DFT results

- zinc-blende SnC [F-43m]: PET-OMAD-S (machine-learned potential) V/N 15.9 Å³/atom
- Cd3Zn3S4Se2 [P3m1]: DFT (LDA) calculated direct gap E_g,dir 1.091 eV